First-principles data

- AuPt3Sb8 [R-3], (0001) facet, 3.8 Å thick: HSE calculated band gap 0.0 eV
- CdPb2Se2Te [Immm], (010) facet, 12.1 Å thick: r²SCAN+rVV10+SOC calculated band gap 0.4 eV